C2H2 adsorbed on Ru(0001), with a quarter layer of O in hcp hollows (2×2), coverage 0.99 per nm², intact by RPBE => shortest C-Ru bond length between adsorbate and surface 2.05 Å